optB88-vdW gives a neutral In vacancy in Li2LuIn (space group Fm-3m) (32-atom cell) a density of states within about 0.4 eV of the Fermi level of 0.393 states/eV per atom.
DFT-LDA predicts that a sheet of In2SbCl (space group P-6m2) (1 layer) (remark: doubtful) has an ionization energy of 4.94 eV.
GGA-PBE gives Sr substituting for Rb in RbBr (space group Immm) (under +3% of biaxial strain in the (110) plane, 25% Sr) (remark: doubtful) a lattice constant a of 4.901 Å and a change in volume per atom of 1.046 %.
r²SCAN gives a neutral Zn vacancy (6-fold site) in Ni3Zn2O8 (space group P63mc) (26-atom cell, from the pure elements) a defect formation energy of 6.22 eV.
r²SCAN predicts that N-site S (site 3 of 4) in ordered W0.5Mo0.5N (space group P3m1, #156) (1 of 16 replaced) has a substitution energy of 1.94 eV.
rSCAN predicts that a neutral Bi vacancy in K2AgBi (space group Cmcm) (32-atom cell, from the pure elements) (remark: doubtful: it includes the strain energy of another functional's geometry) has a defect formation energy of 2.66 eV.
LDA+SOC gives a sheet of 1T-HfSe2 (space group P-3m1) (2 layers) an ionization energy of 5.52 eV.
GGA-PBEsol predicts that Nb-site W in Hf2 N5 Nb1 Ti2 (space group R3m, #160) (1 of 4 replaced) has a substitution energy of 2.22 eV.
GGA-PBEsol predicts that S-site As in a sheet of WS2 (tungsten(IV) sulfide) (1 of 24 replaced) has a lattice constant a of 3.148 Å, a height between the outermost atoms of 3.382 Å, a mean distance from the doped site to its 3 nearest neighbours of 2.562 Å and a change in area per atom of 0.118 %.
MACE-MPA-0 (machine-learned potential) gives ordered Sc0.5In0.5N (space group C2/m, #12) a lowest optical phonon at the zone centre (negative if imaginary) of 93.12 cm⁻¹.
GGA-PBEsol predicts that the (101) surface plane of NbS2 (niobium(IV) sulfide) (space group P4_2/mnm, #136) (8.7 Å thin film) has a mean distance to the nearest neighbour of 2.353 Å, a distance between the film's outermost nuclei of 8.448 Å and a shortest distance between two atoms of 2.288 Å.
GGA-PBE gives Se-site Sb in ordered SrSe0.5S0.5 (space group P4/mmm, #123) (1 of 8 replaced) a lattice constant a of 4.399 Å, a lattice constant c of 6.224 Å, a mean distance from the doped site to its 6 nearest neighbours of 3.198 Å and a change in volume per atom of 1.679 %.
r²SCAN predicts that a (010)-oriented film of TiSi (titanium monosilicide) (~8 Å thick, outermost Ti replaced by W) has a work function of 4.23 eV.
GGA-PBEsol gives Pd1 Si1 Ti4(11-20) (space group P-6m2, #187) (9.0 Å thin film) (remark: doubtful: it includes the strain energy of another functional's geometry) a surface energy of 2.10 J/m2.
DFT-LDA predicts that fluorite-type barium dichloride(111) (8.5 Å thin film) has an ionization energy of 7.24 eV.
GGA-PBE predicts that a neutral Se vacancy in Hf2S3Se (space group P3m1) (24-atom cell, from the pure elements) (remark: doubtful: it includes the strain energy of another functional's geometry) has a defect formation energy of 1.48 eV.